DFT results

According to r²SCAN, a neutral Pd-on-Pt antisite (site 2 of 2) in Ba8Pt3Pd2 [C2/m] (26-atom cell) has an average displacement of first-nearest-neighbor atoms away from the defect site of 0.034 Å and a largest atomic shift in the host crystal of 0.038 Å.
At the r²SCAN level, a neutral magnesium vacancy defect in monoclinic MgCdZn2O4 [P2/m, monoclinic] (supercell size: 32 atoms) shows an average displacement of first-nearest-neighbor atoms away from the defect site of 0.208 Å and a largest atomic shift in the host crystal of 0.238 Å.
At the r²SCAN level, a neutral vanadium vacancy defect in tetragonal SrVNiAs2 [I-4m2, tetragonal] (supercell size: 25 atoms) shows an average displacement of first-nearest-neighbor atoms away from the defect site of -0.157 Å and a largest atomic shift in the host crystal of 0.187 Å.
At the GGA-PBEsol level, a neutral arsenic-on-sulfur antisite in tetragonal USAs [P4/nmm, tetragonal] (supercell size: 24 atoms) shows an average displacement of first-nearest-neighbor atoms away from the defect site of 0.040 Å and a largest atomic shift in the host crystal of 0.042 Å.
At the GGA-PBEsol level, a neutral ytterbium vacancy defect in cubic YbNi2 [Fd-3m, cubic] (supercell size: 24 atoms) shows an average displacement of first-nearest-neighbor atoms away from the defect site of -0.039 Å.
At the r²SCAN level, a neutral fluorine vacancy defect in trigonal CrAlF6 [P-31c, trigonal] (supercell size: 48 atoms) shows an average displacement of first-nearest-neighbor atoms away from the defect site of 0.112 Å and a largest atomic shift in the host crystal of 0.245 Å.
According to r²SCAN, a neutral Pt vacancy (7-fold site) in Ba3Pt7Pd2 [C2/m] (36-atom cell) has an average displacement of first-nearest-neighbor atoms away from the defect site of 0.039 Å and a largest atomic shift in the host crystal of 0.187 Å.
According to r²SCAN, a neutral silver vacancy defect (12-fold site) in monoclinic Ag3AuS2 [C2/c, monoclinic] (supercell size: 24 atoms) has an average displacement of first-nearest-neighbor atoms away from the defect site of 0.001 Å and a largest atomic shift in the host crystal of 0.122 Å.
According to r²SCAN, a neutral Y vacancy in YAlGe [I4/mmm] (30-atom cell) has an average displacement of first-nearest-neighbor atoms away from the defect site of -0.087 Å and a largest atomic shift in the host crystal of 0.108 Å.
According to r2SCAN+D3(BJ), a neutral iodine vacancy defect in trigonal ZrVI6 [P-31m, trigonal] (supercell size: 24 atoms) (remark: not the ground state) has an average displacement of first-nearest-neighbor atoms away from the defect site of 0.367 Å and a largest atomic shift in the host crystal of 0.509 Å.
At the r2SCAN+D3(BJ) level, a neutral Ga-on-Se antisite (site 2 of 3) in Ga2SeS [Cm] (36-atom cell) shows an average displacement of first-nearest-neighbor atoms away from the defect site of 0.091 Å and a largest atomic shift in the host crystal of 0.199 Å.
According to r2SCAN+D3(BJ), a neutral tellurium vacancy defect (site 8 of 8) in triclinic BiSb5SeTe8 [P1, triclinic] (supercell size: 30 atoms) has an average displacement of first-nearest-neighbor atoms away from the defect site of -0.130 Å and a largest atomic shift in the host crystal of 0.730 Å.
According to r²SCAN, a neutral chromium vacancy defect (site 3 of 3) in trigonal CrHfCN [P3m1, trigonal] (supercell size: 48 atoms) has an average displacement of first-nearest-neighbor atoms away from the defect site of 0.083 Å and a largest atomic shift in the host crystal of 0.098 Å.
According to r²SCAN, a neutral sulfur-on-rhodium antisite in monoclinic FeRhS4 [P21/c, monoclinic] (supercell size: 24 atoms) has an average displacement of first-nearest-neighbor atoms away from the defect site of 0.127 Å and a largest atomic shift in the host crystal of 0.214 Å.
According to r²SCAN, a neutral titanium vacancy defect (site 2 of 2) in triclinic HfTi2N3 [P-1, triclinic] (supercell size: 24 atoms) has an average displacement of first-nearest-neighbor atoms away from the defect site of 0.092 Å and a largest atomic shift in the host crystal of 0.124 Å.
At the r²SCAN level, a neutral silicon vacancy defect in orthorhombic HfWSi [Pnma, orthorhombic] (supercell size: 24 atoms) shows an average displacement of first-nearest-neighbor atoms away from the defect site of -0.042 Å and a largest atomic shift in the host crystal of 0.083 Å.
According to r²SCAN, a neutral Ta-on-Ti antisite in Hf2TiTaN [P4/mmm] (30-atom cell) has an average displacement of first-nearest-neighbor atoms away from the defect site of 0.049 Å and a largest atomic shift in the host crystal of 0.049 Å.
According to r²SCAN, a neutral manganese vacancy defect in rhodochrosite (MnCO3) (supercell size: 40 atoms) has an average displacement of first-nearest-neighbor atoms away from the defect site of 0.227 Å and a largest atomic shift in the host crystal of 0.313 Å.
According to r²SCAN, a neutral oxygen vacancy defect (site 1 of 2) in tetragonal SrNb5O8 [P4/m, tetragonal] (supercell size: 28 atoms) has an average displacement of first-nearest-neighbor atoms away from the defect site of 0.026 Å and a largest atomic shift in the host crystal of 0.139 Å.
According to r²SCAN, a neutral niobium vacancy defect (site 1 of 3) in monoclinic Ta5Nb3C4 [Cm, monoclinic] (supercell size: 36 atoms) has an average displacement of first-nearest-neighbor atoms away from the defect site of 0.078 Å and a largest atomic shift in the host crystal of 0.096 Å.
At the r²SCAN level, a neutral Al vacancy (site 5 of 7) in Ti5Al11 [P4mm] (32-atom cell) shows an average displacement of first-nearest-neighbor atoms away from the defect site of -0.005 Å and a largest atomic shift in the host crystal of 0.090 Å.
According to r²SCAN, a neutral C vacancy (next to 2 Nb, 3 Ta and 1 V) in Ta3NbV2C3 [Cm] (27-atom cell) has an average displacement of first-nearest-neighbor atoms away from the defect site of 0.042 Å and a largest atomic shift in the host crystal of 0.151 Å.
At the r²SCAN level, a neutral Co vacancy in TiCoAgAl [P4mm] (32-atom cell) (remark: doubtful) shows an average displacement of first-nearest-neighbor atoms away from the defect site of -0.028 Å and a largest atomic shift in the host crystal of 0.135 Å.
According to r²SCAN, a neutral Pd-on-Mg antisite in SrMgPdZn [R3m] (32-atom cell) has an average displacement of first-nearest-neighbor atoms away from the defect site of -0.033 Å and a largest atomic shift in the host crystal of 0.114 Å.
According to r²SCAN, a neutral palladium-on-iron antisite (site 4 of 4) in cubic Fe15Pd [Pm-3m, cubic] (supercell size: 32 atoms) (remark: doubtful: the result may have an error that comes from the set-up or the analysis) has an average displacement of first-nearest-neighbor atoms away from the defect site of 0.032 Å.
According to r²SCAN, a neutral bismuth-on-iridium antisite in trigonal Ir2BiO6 [P-31m, trigonal] (supercell size: 27 atoms) (remark: not the ground state) has an average displacement of first-nearest-neighbor atoms away from the defect site of 0.185 Å and a largest atomic shift in the host crystal of 0.221 Å.
According to r²SCAN, a neutral Ca vacancy in Ca2RhAl3 [P63/mmc] (36-atom cell) has an average displacement of first-nearest-neighbor atoms away from the defect site of -0.025 Å and a largest atomic shift in the host crystal of 0.202 Å.
At the r²SCAN level, a neutral Ca vacancy in CaAuZn3 [C2/c] (30-atom cell) shows an average displacement of first-nearest-neighbor atoms away from the defect site of -0.330 Å and a largest atomic shift in the host crystal of 1.573 Å.
According to GGA-PBEsol, a neutral gold-on-aluminum antisite (next to 2 Al) in monoclinic La3AuAl3 [C2/m, monoclinic] (supercell size: 42 atoms) has an average displacement of first-nearest-neighbor atoms away from the defect site of -0.018 Å and a largest atomic shift in the host crystal of 0.076 Å.
According to r²SCAN, a neutral As-on-Ga antisite in GaAl3PAs3 [P3m1] (32-atom cell) has an average displacement of first-nearest-neighbor atoms away from the defect site of 0.129 Å and a largest atomic shift in the host crystal of 0.172 Å.
At the r²SCAN level, a neutral bismuth vacancy defect in orthorhombic Ga2BiSbO8 [Cmmm, orthorhombic] (supercell size: 48 atoms) shows an average displacement of first-nearest-neighbor atoms away from the defect site of 0.063 Å and a largest atomic shift in the host crystal of 0.091 Å.
According to r²SCAN, a neutral arsenic-on-phosphorus antisite in monoclinic Sc4PAsSb2 [P2/m, monoclinic] (supercell size: 32 atoms) has an average displacement of first-nearest-neighbor atoms away from the defect site of 0.041 Å and a largest atomic shift in the host crystal of 0.043 Å.